First-principles data

r2SCAN meta-GGA run on amorphous In-Ga-Zn-O (In:Ga:Zn = 1:3:6), Ga atom (bonded to 5 O; 3.74 Å from the defect) at an O vacancy holding one H (charge +1; as H on metal; the missing O was bonded to 2 Ga and 1 Zn; nearest metals Ga at 1.8 Å, Ga at 1.8 Å, Zn at 2.6 Å, Zn at 3.2 Å and Ga at 3.4 Å) (remark: not checked against measurements; a learned potential made the glass; without the cell's charged background, about 0.2 eV higher per unit of positive charge; with the core hole its sign may differ) finished: Ga 1s XPS binding energy shift (initial-state approximation) referenced to the mean of all Ga sites in the defect-free film = -0.09 eV, initial-state contribution to the Ga 1s binding energy shift, referenced to the same atom with no defect present = -0.01 eV
r2SCAN meta-GGA run on amorphous indium gallium oxide with an atomic In:Ga ratio of 1:5, Ga atom (bonded to 4 O; to 5 O without the defect; 2.16 Å from the defect) at an O vacancy with two H 4.0 and 5.8 Å away (charge +2; as one H on metal and a hydroxyl; the missing O was bonded to 3 Ga; the metals nearest to the vacant site are Ga at 2.1 Å, Ga at 2.2 Å, Ga at 2.6 Å, Ga at 2.8 Å and Ga at 3.0 Å) (remark: not checked against measurements; a learned potential made the glass; includes a lasting rearrangement of the glass; without the cell's charged background, about 0.2 eV higher per unit of positive charge; with the core hole its sign may differ) finished: Ga 1s XPS binding energy shift (initial-state approximation) referenced to the mean of all Ga sites in the defect-free film = 0.51 eV, initial-state contribution to the Ga 1s binding energy shift, referenced to the same atom with no defect present = 0.10 eV